Relaxed structures from a DFT study of interstitial H at the (110) twin boundary in monoclinic HfO2

They can include metastable forms and reference structures, such as a clean host or a free molecule. Learned potentials proposed many of the starting structures, and made any amorphous part.

A periodic cell (HHf108O216, charge +1), relaxed in r2SCAN:
325
Lattice="9.7484 7.2311 0 -6.1364 7.2311 0 0 0 32.7046" pbc="T T T"
O -1.837 4.416 0.027
O 3.458 4.417 0.027
O -2.322 8.091 0.046
O 2.972 8.091 0.045
O 8.267 8.092 0.046
O 2.617 11.646 0.028
Hf -3.95 6.658 0.095
Hf 1.345 6.659 0.095
Hf 6.639 6.658 0.095
O 1.13 1.107 0.377
O 0.289 8.339 0.378
O 5.584 8.339 0.378
O -0.145 6.207 1.74
O 5.15 6.207 1.741
O 4.308 13.438 1.741
O -2.807 6.273 1.754
O 2.488 6.274 1.754
O 7.783 6.273 1.754
Hf -0.462 0.743 1.852
O 2.274 3.203 1.907
Hf -1.303 7.974 1.853
Hf 3.991 7.974 1.853
O 1.431 10.435 1.909
O 6.726 10.435 1.909
O -0.348 2.81 2.146
Hf -1.415 4.544 2.08
Hf 3.88 4.543 2.08
O -1.19 10.041 2.148
O 4.105 10.041 2.148
Hf 3.038 11.774 2.081
O 1.149 0.999 3.255
O 0.307 8.23 3.257
O 5.602 8.23 3.256
Hf -4.016 6.474 3.473
Hf 1.28 6.474 3.473
Hf 6.574 6.473 3.472
Hf 1.241 3.009 3.638
Hf 0.4 10.24 3.642
Hf 5.695 10.239 3.641
O -2.311 7.759 3.689
O 2.984 7.76 3.69
O 8.279 7.759 3.688
O 0.028 4.747 3.84
O 5.323 4.747 3.841
O 4.481 11.978 3.842
O -2.604 4.73 3.876
O 2.692 4.729 3.875
O 1.85 11.96 3.876
O -0.138 2.542 5.332
O 2.511 2.592 5.294
O -0.98 9.773 5.336
O 1.668 9.823 5.299
O 4.315 9.772 5.336
O 6.964 9.823 5.297
Hf -1.347 4.309 5.542
Hf 3.949 4.308 5.543
O -3.941 6.846 5.48
O 1.354 6.845 5.481
O 6.649 6.845 5.479
Hf 3.106 11.539 5.544
Hf -2.241 8.098 5.704
Hf 3.051 8.099 5.706
Hf 8.347 8.099 5.703
O -1.3 6.318 5.989
O 3.995 6.317 5.99
O 3.151 13.548 5.989
O 0.37 4.555 6.797
O 5.667 4.556 6.798
O 4.823 11.787 6.797
Hf 1.301 2.766 7.048
Hf 0.457 9.998 7.062
Hf 5.751 9.997 7.059
Hf -4.893 6.561 7.249
Hf 5.699 6.561 7.248
O -2.28 4.006 7.336
O 3.021 4.003 7.338
Hf 0.404 6.561 7.252
O 2.177 11.232 7.341
O 0.03 1.098 7.465
O -3.46 8.284 7.504
O -0.811 8.329 7.471
O 1.834 8.282 7.507
O 4.483 8.326 7.472
O 7.128 8.281 7.503
O -3.625 6.126 8.913
O 1.671 6.125 8.917
O 6.964 6.123 8.914
O -0.976 6.084 8.963
O 4.321 6.076 8.968
O 3.475 13.311 8.959
O 1.333 3.175 9.068
Hf -2.19 7.848 9.145
Hf 3.104 7.845 9.147
Hf 8.395 7.841 9.141
O 0.483 10.401 9.086
O 5.779 10.401 9.081
Hf -2.252 4.412 9.338
Hf 3.05 4.409 9.345
Hf 2.205 11.637 9.344
O -1.318 2.622 9.611
O -2.157 9.855 9.632
O 3.135 9.85 9.628
O 0.33 0.854 10.455
O -0.513 8.086 10.478
O 4.783 8.083 10.469
Hf -4.847 6.309 10.692
Hf 0.451 6.308 10.699
Hf 5.741 6.303 10.693
Hf 0.397 2.873 10.822
O -3.165 7.586 10.919
O 2.135 7.58 10.928
O 7.418 7.585 10.92
Hf -0.445 10.102 10.87
Hf 4.849 10.101 10.863
O -3.455 4.588 11.117
O -0.806 4.628 11.086
O 1.844 4.588 11.121
O 4.48 4.633 11.117
O 0.997 11.818 11.121
O 3.646 11.866 11.092
O 1.653 2.472 12.516
O -0.972 2.441 12.575
O -1.821 9.704 12.624
O 0.808 9.697 12.559
O 3.475 9.692 12.599
O 6.107 9.695 12.551
O -4.735 6.614 12.728
O 0.564 6.602 12.736
O 5.845 6.599 12.737
Hf -2.202 4.174 12.757
Hf 3.086 4.176 12.785
Hf 2.25 11.404 12.765
Hf -3.03 7.918 12.91
Hf 2.247 7.932 12.918
Hf 7.525 7.917 12.909
O -2.05 6.175 13.135
O 2.399 13.419 13.135
O 3.224 6.17 13.176
Hf 0.459 2.612 14.217
O -0.633 4.325 14.357
Hf -0.356 9.877 14.366
Hf 4.939 9.878 14.351
O 3.799 11.583 14.39
O -3.254 4.037 14.499
O 4.593 4.34 14.473
O 1.173 11.293 14.497
Hf 3.99 13.66 14.541
O 2.001 3.963 14.565
Hf -0.45 6.425 14.554
Hf 4.838 6.45 14.566
O 6.334 8.147 14.616
O -4.226 8.157 14.597
O 1.044 8.154 14.613
O -0.766 0.976 14.657
O -1.592 8.182 14.656
O 3.683 8.203 14.652
O -2.075 6.076 16.015
O 3.239 6.142 16.049
O 2.368 13.348 16.017
Hf -3.067 7.784 16.284
Hf 2.173 7.832 16.287
Hf 7.457 7.795 16.295
Hf -2.631 4.129 16.442
Hf 2.79 4.211 16.415
O 0.53 6.417 16.374
O 5.822 6.416 16.389
O -4.808 6.516 16.388
O 0.227 9.914 16.41
O 5.506 9.921 16.403
Hf 1.825 11.399 16.436
H 0.717 1.44 16.473
O 0.989 2.373 16.457
O -2.397 9.701 16.716
O 2.892 9.719 16.711
O -1.572 2.465 16.751
O 1.513 4.434 17.99
O -3.789 4.556 18.081
O -1.157 4.614 18.109
O 4.172 4.611 18.075
O 0.681 11.773 18.095
O 3.313 11.847 18.08
Hf -0.809 10.065 18.213
Hf 4.468 10.075 18.207
Hf -0.036 2.86 18.315
O -3.535 7.582 18.257
O 1.735 7.607 18.253
O 7.036 7.608 18.271
Hf 0.116 6.284 18.417
O -0.09 0.788 18.537
Hf -5.175 6.274 18.453
Hf 5.424 6.28 18.451
O -0.932 8.003 18.498
O 4.364 8.011 18.511
O -1.617 2.591 19.639
O -2.447 9.815 19.584
O 2.846 9.811 19.587
Hf 2.712 4.332 19.817
Hf -2.602 4.363 19.842
Hf 1.88 11.565 19.829
Hf -2.537 7.809 20.009
Hf 2.764 7.801 19.996
Hf 8.047 7.79 20.024
O 0.173 10.287 20.037
O 5.459 10.305 20.037
O 1.005 3.084 20.06
O -3.99 6.083 20.234
O -1.329 6.073 20.19
O 1.304 6.052 20.183
O 3.969 6.054 20.176
O 6.606 6.081 20.234
O 3.129 13.292 20.188
O -3.81 8.225 21.644
O 1.484 8.201 21.629
O 6.776 8.223 21.649
O -0.316 1.042 21.683
O -1.156 8.272 21.676
O 4.135 8.269 21.672
O -2.663 3.978 21.835
O 2.651 3.961 21.817
O 1.804 11.189 21.826
Hf -5.25 6.503 21.914
Hf 0.048 6.497 21.892
Hf 5.34 6.501 21.909
Hf 0.944 2.711 22.092
Hf 0.1 9.943 22.067
Hf 5.391 9.945 22.069
O 0.003 4.494 22.337
O 5.298 4.493 22.335
O 4.45 11.727 22.336
O -1.67 6.257 23.134
O 3.617 6.252 23.133
O 2.773 13.486 23.137
Hf -2.598 8.042 23.423
Hf 2.688 8.04 23.418
Hf 7.983 8.045 23.429
Hf 3.59 4.249 23.613
Hf -1.706 4.253 23.617
Hf 2.746 11.478 23.614
O -4.323 6.814 23.69
O 0.968 6.811 23.683
O 6.262 6.812 23.69
O -0.491 2.484 23.812
O -1.333 9.713 23.808
O 3.962 9.711 23.805
O 1.314 9.755 23.847
O 2.159 2.533 23.854
O 6.61 9.762 23.852
O -2.978 4.688 25.261
O -0.331 4.73 25.303
O 2.317 4.686 25.26
O 4.963 4.73 25.3
O 1.474 11.915 25.259
O 4.123 11.961 25.301
O -2.635 7.639 25.429
O 2.66 7.637 25.424
O 7.952 7.639 25.431
Hf 0.884 2.965 25.515
Hf 0.042 10.194 25.508
Hf 5.337 10.194 25.509
Hf -4.358 6.402 25.706
Hf 0.937 6.403 25.7
Hf 6.231 6.4 25.706
O 0.848 0.958 25.969
O 0.008 8.189 25.968
O 5.302 8.188 25.969
O -0.807 2.723 26.799
O -1.649 9.954 26.795
O 3.644 9.953 26.794
Hf -1.763 4.502 27.06
Hf 3.533 4.502 27.058
Hf 2.691 11.732 27.058
Hf -1.708 7.941 27.225
Hf 3.586 7.94 27.222
Hf 8.882 7.94 27.226
O 1.848 3.232 27.277
O 1.004 10.464 27.275
O 6.299 10.464 27.275
O -0.505 6.176 27.433
O 4.791 6.175 27.433
O 3.949 13.407 27.433
O -3.152 6.225 27.467
O 2.143 6.225 27.465
O 7.438 6.223 27.467
O 0.506 1.129 28.934
O -2.964 8.348 28.899
O 2.33 8.348 28.897
O 7.625 8.348 28.899
O -0.336 8.36 28.933
O 4.958 8.36 28.932
O -1.86 4.187 29.081
O 3.436 4.188 29.081
Hf -4.415 6.634 29.125
Hf 0.881 6.634 29.122
Hf 6.175 6.634 29.124
O 2.595 11.417 29.079
Hf 1.744 2.876 29.279
Hf 0.902 10.107 29.277
Hf 6.196 10.107 29.277
O 0.754 4.623 29.49
O 6.049 4.623 29.491
O 5.207 11.854 29.491
O -0.679 6.453 30.694
O 4.617 6.453 30.695
Hf -1.794 8.165 30.7
Hf 3.5 8.165 30.699
Hf 8.796 8.165 30.701
O 3.775 13.684 30.694
Hf -0.84 4.369 30.913
Hf 4.455 4.368 30.914
O -3.362 6.788 30.852
O 1.932 6.789 30.851
O 7.227 6.788 30.852
Hf 3.613 11.599 30.914
O 0.313 2.605 31.01
O 2.95 2.664 30.98
O -0.528 9.836 31.009
O 4.767 9.835 31.009
O 2.109 9.895 30.979
O 7.403 9.895 30.979
O 0.768 4.713 32.374
O 6.063 4.713 32.375
O 5.221 11.944 32.375
Hf 1.808 3.025 32.643
Hf 0.967 10.256 32.643
Hf 6.261 10.256 32.643

A periodic cell (HHf108O216, charge +1), relaxed in r2SCAN:
325
Lattice="9.7484 7.2311 0 -6.1364 7.2311 0 0 0 32.7046" pbc="T T T"
O -1.867 4.476 -0.002
O 3.429 4.475 -0.002
O -2.25 8.057 0.017
O 3.045 8.058 0.017
O 8.341 8.056 0.016
O 2.587 11.707 -0.002
Hf -3.897 6.659 0.099
Hf 1.398 6.66 0.099
Hf 6.694 6.659 0.098
O 1.197 1.115 0.37
O 0.356 8.346 0.37
O 5.651 8.346 0.369
O -0.096 6.231 1.733
O 5.199 6.231 1.733
O 4.358 13.462 1.733
Hf -0.409 0.764 1.834
O -2.755 6.292 1.761
O 2.54 6.292 1.76
O 7.835 6.292 1.761
Hf -1.251 7.996 1.834
Hf 4.045 7.996 1.833
O 2.353 3.196 1.893
O 1.511 10.427 1.893
O 6.806 10.427 1.893
Hf -1.364 4.563 2.05
O -0.261 2.845 2.071
Hf 3.932 4.563 2.05
O -1.102 10.076 2.072
O 4.193 10.077 2.071
Hf 3.089 11.794 2.051
O 1.188 1.02 3.252
O 0.347 8.251 3.252
O 5.642 8.251 3.252
Hf -3.963 6.501 3.466
Hf 1.332 6.502 3.464
Hf 6.627 6.502 3.466
Hf 1.306 3.03 3.622
Hf 0.465 10.262 3.624
Hf 5.759 10.262 3.622
O -2.268 7.807 3.667
O 3.027 7.808 3.667
O 8.323 7.806 3.668
O -2.539 4.746 3.85
O 2.756 4.747 3.85
O 0.091 4.76 3.814
O 5.386 4.76 3.815
O 4.543 11.991 3.816
O 1.915 11.977 3.851
O -0.078 2.57 5.313
O 2.57 2.62 5.278
O -0.919 9.802 5.313
O 4.376 9.801 5.314
O 7.024 9.849 5.278
O 1.729 9.851 5.281
Hf -1.282 4.335 5.521
Hf 4.013 4.337 5.522
O -3.868 6.863 5.469
O 1.43 6.862 5.466
O 6.722 6.862 5.469
Hf 3.17 11.567 5.525
Hf -2.178 8.129 5.686
Hf 3.117 8.128 5.687
Hf 8.411 8.127 5.688
O -1.226 6.349 5.951
O 4.069 6.348 5.955
O 3.225 13.578 5.957
O 0.434 4.584 6.776
O 5.73 4.584 6.777
O 4.887 11.815 6.776
Hf 1.363 2.796 7.039
Hf 0.522 10.028 7.045
Hf 5.815 10.026 7.039
Hf -4.827 6.589 7.236
Hf 0.468 6.591 7.229
Hf 5.763 6.589 7.237
O -2.211 4.033 7.315
O 3.086 4.032 7.318
O 2.245 11.262 7.322
O 0.095 1.125 7.445
O -0.747 8.357 7.443
O 4.548 8.356 7.446
O -3.394 8.314 7.486
O 1.901 8.312 7.486
O 7.194 8.31 7.487
O -0.907 6.11 8.934
O 4.387 6.108 8.938
O -3.555 6.156 8.894
O 1.742 6.158 8.889
O 7.034 6.15 8.898
O 3.545 13.337 8.942
O 1.396 3.209 9.056
Hf -2.123 7.879 9.127
Hf 3.174 7.875 9.131
Hf 8.466 7.873 9.13
O 0.551 10.437 9.063
O 5.846 10.438 9.055
Hf -2.182 4.439 9.317
Hf 3.122 4.437 9.322
Hf 2.271 11.666 9.328
O -1.255 2.65 9.608
O -2.087 9.883 9.611
O 3.201 9.878 9.612
O 0.418 0.89 10.413
O -0.416 8.119 10.412
O 4.879 8.118 10.414
Hf -4.775 6.34 10.676
Hf 0.526 6.336 10.651
Hf 5.819 6.338 10.678
Hf 0.469 2.898 10.832
Hf 4.922 10.127 10.836
O -3.084 7.608 10.908
O 2.231 7.59 10.924
O 7.52 7.587 10.917
Hf -0.37 10.123 10.853
O -3.389 4.617 11.096
O 1.91 4.62 11.101
O -0.734 4.667 11.063
O 4.563 4.667 11.07
O 1.068 11.827 11.116
O 3.718 11.894 11.075
O 1.728 2.481 12.514
O 6.187 9.709 12.512
O -0.901 2.46 12.559
O -1.747 9.704 12.557
O 0.885 9.681 12.562
O 3.551 9.683 12.57
Hf -2.121 4.184 12.721
Hf 3.181 4.206 12.736
O -4.704 6.695 12.709
O 0.592 6.702 12.682
O 5.896 6.675 12.71
Hf 2.346 11.428 12.749
Hf -3.019 7.99 12.899
Hf 2.296 7.959 12.921
Hf 7.601 7.959 12.913
O -2.031 6.218 13.099
O 3.276 6.212 13.156
O 2.434 13.438 13.154
O -0.514 4.413 14.226
Hf 0.547 2.671 14.297
O 4.777 4.395 14.27
Hf -0.299 9.911 14.331
Hf 5.008 9.906 14.299
O 3.938 11.634 14.252
Hf -0.456 6.486 14.424
O -3.134 4.009 14.473
O 2.177 3.99 14.488
Hf 4.908 6.462 14.534
O 1.313 11.24 14.492
Hf 4.051 13.702 14.539
O -1.573 8.239 14.631
O 6.4 8.17 14.641
O -0.715 1.01 14.662
O 1.093 8.067 14.737
O -4.205 8.185 14.657
O 3.752 8.237 14.667
O -1.994 6.093 15.987
O 3.315 6.101 16.027
O 2.468 13.347 16.029
H 0.332 5.105 16.283
O 0.567 6.048 16.297
O -4.667 6.335 16.346
O 5.935 6.333 16.34
Hf -3.047 7.758 16.295
Hf 2.356 7.835 16.317
Hf 7.543 7.798 16.3
O 0.941 2.899 16.361
Hf -2.685 4.184 16.445
O 0.143 10.026 16.375
O 5.431 10.029 16.36
Hf 2.68 4.17 16.455
Hf 1.784 11.446 16.454
O -1.634 2.509 16.726
O -2.462 9.698 16.727
O 2.847 9.756 16.699
O -3.807 4.545 18.122
O -1.158 4.611 18.084
O 1.519 4.561 18.135
O 4.151 4.582 18.084
O 0.653 11.783 18.123
O 3.29 11.832 18.087
Hf -0.015 2.83 18.204
O 1.62 7.59 18.188
O -3.634 7.654 18.245
O 6.931 7.678 18.249
Hf -0.841 10.055 18.194
Hf 4.445 10.077 18.183
O 4.22 7.975 18.314
O -0.189 0.757 18.38
Hf -5.202 6.275 18.4
Hf 5.389 6.275 18.387
O -1.012 7.96 18.41
Hf 0.07 6.244 18.537
O -1.611 2.587 19.605
O -2.447 9.805 19.604
O 2.828 9.802 19.571
Hf -2.615 4.319 19.833
Hf 2.714 4.32 19.83
Hf 1.854 11.565 19.825
O 1.004 3.026 20.017
Hf -2.589 7.804 19.989
Hf 2.703 7.807 19.963
Hf 8.001 7.803 19.981
O 0.167 10.242 20.012
O 5.451 10.24 20.011
O 3.927 6.094 20.129
O 3.088 13.317 20.149
O -4.028 6.092 20.198
O -1.359 6.068 20.175
O 1.267 6.099 20.234
O 6.558 6.093 20.19
O -3.844 8.22 21.627
O 1.454 8.22 21.625
O 6.745 8.219 21.624
O 4.093 8.265 21.631
O -0.354 1.035 21.652
O -1.195 8.261 21.659
O -2.714 3.981 21.824
O 2.588 3.98 21.823
O 1.749 11.208 21.816
Hf -5.287 6.501 21.883
Hf 0.009 6.505 21.925
Hf 5.304 6.502 21.877
Hf 0.063 9.94 22.047
Hf 0.901 2.71 22.052
Hf 5.353 9.935 22.052
O -0.054 4.488 22.296
O 5.239 4.487 22.276
O 4.399 11.716 22.283
O -1.708 6.254 23.134
O 3.588 6.255 23.112
O 2.745 13.482 23.116
Hf -2.641 8.044 23.407
Hf 2.661 8.042 23.401
Hf 7.953 8.038 23.402
Hf -1.742 4.242 23.604
Hf 3.557 4.249 23.599
Hf 2.715 11.478 23.597
O -4.359 6.804 23.665
O 0.943 6.809 23.679
O 6.23 6.804 23.66
O -0.526 2.48 23.786
O 2.122 2.527 23.832
O -1.365 9.715 23.783
O 3.932 9.708 23.778
O 1.283 9.757 23.83
O 6.575 9.755 23.831
O -3.009 4.683 25.242
O 2.287 4.685 25.241
O 1.445 11.915 25.239
O -0.36 4.73 25.28
O 4.936 4.729 25.275
O 4.093 11.959 25.274
O -2.669 7.638 25.409
O 2.632 7.635 25.408
O 7.925 7.633 25.404
Hf 0.854 2.962 25.495
Hf 0.015 10.193 25.493
Hf 5.309 10.193 25.496
Hf -4.387 6.399 25.686
Hf 0.912 6.398 25.698
Hf 6.204 6.399 25.683
O 0.821 0.957 25.948
O -0.019 8.187 25.949
O 5.277 8.188 25.948
O -0.849 2.718 26.759
O -1.688 9.95 26.759
O 3.607 9.95 26.758
Hf -1.791 4.5 27.042
Hf 3.506 4.5 27.04
Hf 2.662 11.731 27.039
Hf -1.736 7.941 27.204
Hf 3.56 7.941 27.203
Hf 8.853 7.94 27.202
O 1.807 3.245 27.263
O 0.966 10.475 27.262
O 6.261 10.475 27.264
O -3.175 6.224 27.448
O -0.528 6.174 27.414
O 4.767 6.174 27.41
O 7.415 6.224 27.446
O 3.925 13.404 27.409
O 2.122 6.224 27.452
O 0.479 1.144 28.904
O -2.993 8.359 28.871
O -0.362 8.376 28.906
O 2.303 8.359 28.871
O 4.934 8.376 28.905
O 7.597 8.359 28.87
O -1.863 4.165 29.057
O 3.432 4.164 29.056
Hf -4.443 6.64 29.104
Hf 0.852 6.641 29.108
Hf 6.147 6.64 29.103
O 2.591 11.396 29.055
Hf 1.729 2.875 29.269
Hf 0.888 10.106 29.269
Hf 6.183 10.106 29.27
O 0.755 4.63 29.486
O 6.05 4.63 29.485
O 5.208 11.861 29.486
O -0.733 6.444 30.613
O 4.561 6.444 30.61
O 3.719 13.675 30.61
Hf -1.808 8.174 30.668
Hf 3.488 8.174 30.668
Hf 8.782 8.173 30.667
O -3.41 6.83 30.836
O 1.887 6.83 30.837
O 7.18 6.83 30.836
Hf -0.853 4.373 30.893
Hf 4.442 4.374 30.893
Hf 3.6 11.605 30.892
O 0.305 2.607 31.001
O 2.939 2.673 30.984
O -0.537 9.839 31.002
O 4.758 9.839 31.002
O 2.097 9.905 30.984
O 7.392 9.904 30.985
O 0.743 4.736 32.364
O 6.038 4.736 32.364
O 5.197 11.968 32.363
Hf 1.796 3.054 32.644
Hf 0.955 10.286 32.644
Hf 6.248 10.285 32.644

A periodic cell (HHf108O216, charge +1), relaxed in r2SCAN:
325
Lattice="9.7484 7.2311 0 -6.1364 7.2311 0 0 0 32.7046" pbc="T T T"
O -2.212 7.999 0
O 3.083 8.001 0
O 8.377 8.001 0
Hf -3.872 6.627 0.116
Hf 1.422 6.628 0.115
Hf 6.716 6.628 0.116
O 1.234 1.094 0.369
O 0.393 8.326 0.37
O 5.687 8.326 0.37
Hf -0.384 0.787 1.816
O -2.731 6.311 1.795
O -0.077 6.262 1.754
O 2.564 6.313 1.795
O 5.217 6.262 1.754
O 7.859 6.311 1.794
Hf -1.226 8.02 1.817
Hf 4.068 8.02 1.817
O 4.376 13.492 1.754
O -0.132 2.9 1.919
O 2.467 3.134 1.893
O -0.975 10.131 1.923
O 4.32 10.131 1.923
O 1.624 10.366 1.895
O 6.919 10.367 1.895
Hf -1.33 4.581 2.008
Hf 3.966 4.581 2.007
Hf 3.124 11.811 2.009
O 1.192 1.042 3.269
O 0.351 8.273 3.27
O 5.646 8.273 3.27
Hf -3.934 6.537 3.476
Hf 1.362 6.538 3.476
Hf 6.656 6.537 3.474
Hf 1.376 3.05 3.608
O 8.334 7.88 3.65
Hf 0.536 10.279 3.613
Hf 5.83 10.28 3.614
O -2.255 7.878 3.652
O 3.039 7.881 3.653
O -2.473 4.754 3.824
O 0.151 4.754 3.79
O 2.823 4.755 3.821
O 5.448 4.754 3.791
O 1.981 11.985 3.824
O 4.605 11.985 3.793
O -0.022 2.6 5.302
O 2.623 2.649 5.269
O -0.863 9.83 5.307
O 4.432 9.83 5.308
O 1.78 9.881 5.277
O 7.075 9.88 5.277
Hf -1.223 4.363 5.511
Hf 4.075 4.363 5.507
O -3.79 6.868 5.474
O 1.506 6.868 5.474
O 6.801 6.868 5.471
Hf 3.23 11.592 5.512
Hf -2.117 8.154 5.68
Hf 3.176 8.156 5.682
Hf 8.472 8.155 5.677
O -1.146 6.383 5.915
O 4.149 6.384 5.914
O 3.305 13.613 5.916
O 0.486 4.611 6.772
O 5.782 4.612 6.774
O 4.937 11.842 6.776
Hf 1.422 2.826 7.022
Hf 0.578 10.059 7.04
Hf 5.872 10.06 7.039
Hf -4.768 6.618 7.236
Hf 0.528 6.619 7.237
Hf 5.822 6.619 7.233
O -2.159 4.076 7.307
O 3.145 4.07 7.303
O 2.3 11.298 7.312
O 0.156 1.15 7.431
O -0.687 8.382 7.439
O 4.607 8.381 7.44
O -3.331 8.341 7.478
O 1.963 8.342 7.481
O 7.257 8.339 7.476
O -0.848 6.138 8.93
O 4.448 6.137 8.933
O -3.497 6.189 8.894
O 1.802 6.19 8.894
O 7.095 6.184 8.889
O 3.605 13.365 8.932
O 1.462 3.245 9.032
Hf -2.062 7.905 9.134
Hf 3.232 7.906 9.138
Hf 8.528 7.9 9.124
O 0.611 10.47 9.057
O 5.907 10.47 9.057
Hf -2.123 4.473 9.318
Hf 3.182 4.47 9.314
Hf 2.336 11.697 9.322
O -1.188 2.68 9.586
O -2.037 9.908 9.616
O 3.261 9.91 9.615
O 0.504 0.922 10.38
O -0.342 8.153 10.397
O 4.95 8.152 10.4
Hf -4.705 6.37 10.683
Hf 0.591 6.37 10.681
Hf 5.884 6.368 10.671
Hf 0.536 2.932 10.79
Hf -0.303 10.153 10.845
Hf 4.989 10.157 10.844
O -2.979 7.588 10.935
O 2.301 7.609 10.935
O 7.597 7.606 10.919
O -3.325 4.645 11.104
O 1.971 4.649 11.093
O -0.676 4.695 11.059
O 4.623 4.693 11.068
O 1.13 11.871 11.105
O 3.782 11.928 11.072
O 1.827 2.483 12.45
O -0.822 2.457 12.517
O 0.961 9.719 12.525
O 6.262 9.73 12.521
O -1.674 9.696 12.569
O 3.62 9.704 12.567
Hf -2.046 4.218 12.741
Hf 3.26 4.23 12.736
O -4.651 6.749 12.716
O 0.64 6.737 12.714
O 5.941 6.735 12.699
Hf 2.406 11.453 12.747
Hf -2.918 7.977 12.938
Hf 2.352 7.996 12.941
Hf 7.648 7.982 12.923
O -1.97 6.22 13.19
O 3.313 6.231 13.177
O 2.477 13.46 13.177
Hf 0.622 2.642 14.132
O -0.411 4.408 14.146
O 4.869 4.442 14.164
O 4.022 11.672 14.192
Hf -0.253 9.917 14.297
Hf 5.051 9.923 14.298
O -3.069 4.024 14.493
O 2.216 3.965 14.483
Hf -0.32 6.463 14.542
Hf 4.967 6.487 14.524
O 1.379 11.243 14.491
Hf 4.121 13.717 14.542
O -0.66 1.038 14.655
O -4.132 8.213 14.694
O -1.495 8.242 14.696
O 1.155 8.168 14.718
O 6.454 8.186 14.681
O 3.796 8.257 14.683
O 3.431 6.11 16.041
O -1.841 6.109 16.097
O 2.574 13.366 16.074
H -0.348 2.857 16.232
O 0.688 2.886 16.302
O 0.817 6.148 16.31
O -4.514 6.251 16.317
O 6.048 6.268 16.32
Hf 7.598 7.792 16.34
O 0.015 10.138 16.345
Hf -2.952 7.806 16.366
Hf 2.349 7.803 16.355
O 5.356 10.11 16.357
Hf -2.766 4.289 16.476
Hf 2.504 4.347 16.455
Hf 1.703 11.494 16.467
O -1.69 2.573 16.675
O 3.468 2.585 16.729
O 2.728 9.787 16.718
O 4.033 4.632 18.104
O 3.212 11.835 18.108
O 1.393 4.473 18.179
O -1.246 4.573 18.154
O -3.794 7.74 18.245
O 1.499 7.71 18.22
O 6.814 7.754 18.239
O -1.203 7.974 18.187
O 4.094 7.961 18.214
Hf -0.965 10.102 18.157
Hf 4.359 10.081 18.169
O 0.56 11.795 18.152
O 5.854 11.794 18.164
O -0.336 0.755 18.302
Hf -0.01 6.283 18.326
Hf 5.315 6.295 18.346
Hf -0.09 2.835 18.382
Hf -5.283 6.286 18.357
O -2.515 9.833 19.622
O 2.779 9.812 19.605
O -1.669 2.595 19.674
Hf 1.768 11.546 19.829
Hf 2.625 4.344 19.857
Hf -2.705 4.353 19.854
Hf -2.712 7.833 19.983
Hf 2.581 7.815 19.965
Hf 7.877 7.79 19.994
O 0.087 10.207 19.985
O 5.391 10.21 20.002
O 0.962 2.961 20.077
O -1.484 6.142 20.119
O 1.133 6.103 20.145
O 3.815 6.126 20.137
O 2.973 13.339 20.137
O -4.153 6.119 20.173
O 6.438 6.125 20.165
O -3.936 8.217 21.639
O 1.352 8.206 21.615
O 6.647 8.216 21.635
O -1.295 8.267 21.65
O 3.993 8.269 21.645
O -0.454 1.034 21.665
O -2.842 4.02 21.837
O 2.465 4.014 21.849
O 1.625 11.229 21.819
Hf -5.394 6.501 21.884
Hf -0.096 6.501 21.867
Hf 5.196 6.51 21.879
Hf -0.046 9.944 22.035
Hf 5.249 9.941 22.048
Hf 0.806 2.703 22.112
O 5.119 4.485 22.244
O -0.18 4.477 22.251
O 4.273 11.711 22.251
O -1.794 6.255 23.121
O 3.504 6.26 23.131
O 2.65 13.482 23.124
Hf -2.726 8.034 23.41
Hf 2.556 8.038 23.4
Hf 7.853 8.035 23.411
Hf -1.839 4.248 23.607
Hf 3.465 4.251 23.612
Hf 2.612 11.473 23.599
O -4.453 6.796 23.663
O 0.843 6.79 23.653
O 6.14 6.792 23.662
O -0.621 2.485 23.797
O -1.462 9.719 23.778
O 3.83 9.714 23.78
O 1.178 9.756 23.818
O 6.477 9.758 23.827
O 2.03 2.523 23.852
O -3.105 4.681 25.245
O 2.192 4.683 25.25
O 1.349 11.908 25.243
O -0.456 4.729 25.278
O 4.843 4.729 25.278
O 3.997 11.959 25.273
O -2.761 7.628 25.409
O 2.529 7.638 25.404
O 7.827 7.634 25.411
Hf 0.76 2.964 25.522
Hf -0.08 10.191 25.5
Hf 5.212 10.193 25.502
Hf -4.483 6.396 25.689
Hf 0.814 6.398 25.684
Hf 6.109 6.397 25.689
O -0.116 8.187 25.945
O 5.18 8.186 25.948
O 0.728 0.956 25.955
O -1.794 9.946 26.745
O 3.502 9.946 26.747
O -0.951 2.716 26.757
Hf -1.89 4.5 27.05
Hf 2.564 11.727 27.046
Hf 3.409 4.498 27.052
Hf -1.832 7.94 27.207
Hf 3.461 7.94 27.203
Hf 8.758 7.938 27.21
O 1.704 3.256 27.286
O 0.859 10.484 27.276
O 6.154 10.486 27.277
O -0.622 6.173 27.412
O 2.028 6.225 27.449
O 4.673 6.173 27.412
O 3.831 13.402 27.412
O -3.267 6.224 27.453
O 7.323 6.223 27.452
O 0.387 1.16 28.906
O -3.089 8.372 28.87
O -0.454 8.391 28.903
O 2.205 8.371 28.868
O 4.84 8.391 28.903
O 7.499 8.37 28.87
O -1.942 4.141 29.062
O 3.355 4.141 29.065
Hf -4.538 6.641 29.11
Hf 0.757 6.642 29.108
Hf 6.051 6.642 29.11
O 2.513 11.37 29.06
Hf 1.645 2.872 29.302
Hf 0.803 10.104 29.294
Hf 6.097 10.104 29.295
O 0.68 4.633 29.51
O 5.975 4.633 29.509
O 5.133 11.864 29.509
O -0.851 6.434 30.546
O 4.445 6.434 30.548
O 3.602 13.664 30.548
Hf -1.885 8.18 30.657
Hf 3.409 8.181 30.655
Hf 8.704 8.18 30.657
O -3.509 6.853 30.839
O 1.786 6.853 30.838
O 7.081 6.852 30.839
Hf -0.948 4.381 30.899
Hf 4.349 4.38 30.901
Hf 3.506 11.61 30.898
O 0.217 2.611 31.025
O 2.848 2.68 31.037
O -0.624 9.842 31.023
O 4.671 9.841 31.023
O 2.006 9.912 31.033
O 7.301 9.912 31.034
O 0.619 4.753 32.394
O 5.914 4.752 32.396
O 5.073 11.983 32.394
Hf 1.692 3.073 32.7
O -2.01 4.58 32.687
O 3.284 4.581 32.687
Hf 0.853 10.303 32.699
Hf 6.147 10.304 32.699
O 2.445 11.809 32.687
